Computed values

aqueous conversion of [Fe(C3H2O4)(OH)(H2O)3] (octahedral, sextet, ligand bound by 2 carboxyl O) to [Fe(C3H2O4)(OH)(H2O)2] (trigonal bipyramidal, sextet, ligand bound by 2 carboxyl O), balanced by liquid water; ligand, in any protonation state: malonate | LC-ωPBE-D3(BJ)/SMD//B3LYP-D4 with no outer waters (remark: not checked against measurements) | standard Gibbs energy change (ΔG°, 25 °C) -3.3 kJ mol⁻¹
wurtzite Al0.75Sc0.25N with Y on 16.7% of the cation sites, stress-free, one quasi-random Al28Sc12Y8N48 cell | DFT-HSE06 (remark: the same calculation in r2SCAN+rVV10 missed its lab check) | electronic dielectric constant in the basal plane 4.95 | out-of-plane optical dielectric constant (parallel to c) 5.13
H-terminated Si(001)-(2×1) with nonrebonded SB steps, reaction SiHCl3(g) + H* → SiHCl2* + HCl(g) (exchange with a surface group; the two bonds swap partners) at a surface Si atom at a step's edge, slab model with a 4.73 nm² lateral cell | ωB97M-V//r2SCAN+rVV10 (remark: not checked against measurements) | reactant adsorption energy (negative if bound) -0.39 eV | reaction energy ΔE, separated reactants → separated products 0.81 eV | reaction energy ΔE, separated reactants → adsorbed products (before desorption) 0.59 eV | energy required to desorb the gaseous product 0.22 eV
Ge dangling bond (backed by three Si) with added H near the interface of SiO2 on relaxed Si0.75Ge0.25(001), within Si0.75Ge0.25, 0.6 Å from interface no. 2 | HISS (remark: one site in one model; a lower structure may be missing; the same calculation in HSE06 missed its lab check) | energy change upon passivation, with atoms supplied by or released as H2 molecules and the Fermi energy at the center of the Si0.75Ge0.25 bandgap (negative when exothermic) -0.96 eV
SnS-structured monolayer GeSe, under +1% biaxial strain, relaxed from a polar initial structure | HSE06 on r2SCAN+rVV10 geometries (remark: not checked against measurements) | 2D polarisation P∥ parallel to the layer 483 pC/m | mean effective charge of a metal cation over its polar off-centre shift 4.4 e
wurtzite-structure GaN with 16.7% of its cation sites occupied by Gd, stress-free, one Ga40Gd8N48 SQS, homogeneous ferroelectric reversal along the path through the layered-hexagonal nonpolar reference | r2SCAN+rVV10 (remark: not checked against measurements) | ferroelectric switching barrier 375.9 meV per formula unit | energy of the switched state relative to the initial state, with the dopant sites unchanged 4.5 meV per formula unit
CdSe (cadmium selenide) (space group F-43m, #216), slip by 1/2[1-10] on (110) | DFT-r2SCAN | magnitude of the slip vector 4.337 Å
Hf0.5Zr0.5O2 in the orthorhombic Pbcn structure with 12.5% Al and 12.5% Nb substitution on the cation sublattice, stress-free, Hf12Zr12Al4Nb4O64 SQS supercell, one configuration | r2SCAN+rVV10 | effective coordination number (ECN) of Nb 5.5 | mean Nb bond length 1.978 Å | effective coordination number (ECN) of O 2.8 | mean O bond length 2.044 Å
Na + Bi system (two neutral atoms in free space), lowest electronic state found, relative to the separated-atom limit | scalar-relativistic PBE0 (remark: not checked against measurements; lacks spin-orbit coupling, which matters here) | pair potential V(r) at r = 1.5 Å 16.76 eV | pair potential V(r) at r = 1.6 Å 11.92 eV | pair potential V(r) at r = 1.8 Å 5.920 eV | pair potential V(r) at r = 2 Å 2.770 eV | pair potential V(r) at r = 2.2 Å 0.801 eV | pair potential V(r) at r = 2.4 Å -0.297 eV
a-InZnO (In:Zn = 5:1), O atom (bonded to 3 In and 1 Zn; 3.75 Å from the defect) at interstitial H (charge +1; as a hydroxyl; nearest metals Zn at 2.2 Å, In at 2.5 Å, In at 2.5 Å, Zn at 2.7 Å and In at 2.8 Å) | DFT-r2SCAN (remark: not checked against measurements; a learned potential made the glass; without the cell's charged background, about 0.2 eV higher per unit of positive charge; with the core hole its sign may differ) | initial-state contribution to the O 1s binding energy shift from the average over O atoms in the defect-free film -0.27 eV | initial-state chemical shift of the O 1s XPS binding energy from the same atom's defect-free value 0.00 eV
Mo (molybdenum) (space group Im-3m, #229) | DFT-PBEsol (remark: not checked against measurements) | E_f(V_Mo + Mo_i) at infinite separation 10.63 eV
non-crystalline In–Ga–Zn oxide with [In]:[Ga]:[Zn] = 1:1:2, O atom (bonded to 1 In, 1 Ga and 2 Zn; 2.90 Å from the defect) at an O vacancy holding one H (charge -1; as H on metal; the missing O was bonded to 1 Ga and 2 Zn; nearest metals Ga at 1.8 Å, Zn at 2.0 Å, Zn at 2.6 Å, Zn at 3.2 Å and Zn at 3.7 Å) | HSE06 on r2SCAN geometries (remark: such values missed their lab check; a learned potential made the glass; it may ionize in a larger cell; metals trap two of the electrons, and in HSE06 such forms are almost never as stable as charge +1; includes a lasting rearrangement of the glass) | ¹⁷O C_Q 2.37 MHz
W(110): N2H4* → 2 NH2* | harmonic transition-state theory on optB88-vdW//rev-vdW-DF2 (remark: the same calculation in rev-vdW-DF2 missed its lab check on barriers) | log10 of the rate constant of the forward reaction in s⁻¹ at 200 °C 11.8 | log10 of the rate constant of the forward reaction in s⁻¹ at 300 °C 12.1 | log10 of the rate constant of the forward reaction in s⁻¹ at 400 °C 12.3 | base-10 logarithm of the per-site reverse rate constant in s⁻¹ at 300 °C and unit coverages -13.1 | log10 of the reaction probability per gas-surface collision at 300 °C 0.0
interstitial H in amorphous In-Ga-Zn-O with an In:Ga:Zn atomic ratio of 2:1:1, mean value over the sites | HISS (remark: a learned potential made the glass; not checked against measurements; in r2SCAN it would probably ionise first at some sites) | lowest saddle-point energy relative to the initial site for one H hop between metals, q = -1 0.90 eV
Mo(NtBu)2(NMe2)2 adsorbed on amorphous SiO2 with 2.1 OSiMe3 and 2.1 OH per nm², molecularly adsorbed at 0.69 per nm² | rev-vdW-DF2//r2SCAN+rVV10 (remark: not checked against measurements; one small patch, and a learned potential made the glass; the surface is metastable, as it has a lower form) | adsorption energy (negative if bound) -0.75 eV
4H-silicon carbide, Mn interstitial | DFT-r2SCAN (remark: a lower state may be missing) | local magnetic moment on the Mn atom in charge state -1, within its PAW sphere 1.37 Bohr magnetons
aqueous cleavage of the Si-Cl bond of Si(OSiH3)3-Cl (a cluster model of SiO2 with leftover Cl) by HF, extra explicit waters: 3, etchant: 1 M, mechanism: associative, path: alternative to the lowest found | PBE0-D3(BJ)/SMD//B3LYP-D4 (remark: this method missed its lab check) | maximum Gibbs energy rise from the reactants or any minimum to a later transition state at 25 °C 59.2 kJ mol⁻¹
Cu (copper) (space group Fm-3m, #225), tensile loading in the [111] direction, uniaxial stress state | DFT-PBEsol (remark: the same calculation in r2SCAN missed its lab check; in r2SCAN an instability sets in before the peak) | ideal strength in tension (first peak of the true stress vs. strain curve) 25.5 GPa
amorphous InGaZnO4 of low density (5.24 g/cm³), In atom (bonded to 6 O at 2.15 to 2.53 Å), defect-free, quenched sample 8 | DFT-r2SCAN (remark: such values missed their lab check, which had only other elements; a learned potential made the glass) | C_Q(¹¹⁵In) 222 MHz | asymmetry parameter of the nuclear quadrupole interaction 0.83
GaN (gallium nitride), Sn at the Ga position paired with a Ga vacancy, total magnetic moment 1 μB for q = -1 and 0 μB for q = -2 | HISS (remark: such values missed their lab check) | Franck–Condon relaxation energy in charge state -1 after a vertical transition from charge state -2 0.70 eV | Huang–Rhys S of the final charge state -1 after a vertical transition at the geometry of charge state -2 16 | effective vibrational quantum ħΩ at charge -1 along the generalized coordinate Q between charge states -1 and -2 40 meV | Franck–Condon relaxation energy in charge state -2 after a vertical transition from charge state -1 0.74 eV | Huang–Rhys S of the final charge state -2 after a vertical transition at the geometry of charge state -1 15 | effective vibrational quantum ħΩ at charge -2 along the generalized coordinate Q between charge states -1 and -2 43 meV
gaseous BOI, name: iodooxoboron | binary-encounter-Bethe (BEB) theory on Hartree-Fock orbitals with an ωB97M-V threshold (remark: not checked against measurements) | 12 eV total electron ionisation (EI) cross-section 0.295 Å² | 15 eV total electron ionisation (EI) cross-section 1.19 Å² | 20 eV total electron ionisation (EI) cross-section 2.99 Å² | 30 eV total electron ionisation (EI) cross-section 5.31 Å² | 50 eV total electron ionisation (EI) cross-section 7.05 Å² | 70 eV total electron ionisation (EI) cross-section 7.33 Å²
gaseous WSF3, name: trifluorosulfidotungsten | ωB97M-V//ωB97X-D3(BJ) | W 5d weight in the hole orbital created by vertical ionization 57 % | S 3p weight in the hole orbital created by vertical ionization 17 % | F 2p weight in the hole orbital created by vertical ionization 13 % | W 6s weight in the hole orbital created by vertical ionization 10 % | r_rms (ionized orbital, vertical ionization) 1.6 Å
the gas-phase reaction Ti(hmds)(OMe)3 → Ti(OMe)3 + hmds, hmds: bis(trimethylsilyl)amido | a collision-limit estimate on ωB97M(2)//PBE0-D3(BJ) (remark: not checked against measurements) | upper-bound log10 k(p→∞) at 200 °C, with k in s⁻¹ -19.1 | upper-bound log10 k(p→∞) at 300 °C, with k in s⁻¹ -11.7 | upper-bound log10 k(p→∞) at 400 °C, with k in s⁻¹ -6.5
wurtzite Al0.83Sc0.17N with La on 2.08% of the cation sites, stress-free, one quasi-random Al39Sc8LaN48 cell | DFT-HSE06 | piezoelectrically stiffened longitudinal sound velocity along the c axis 9.58 km/s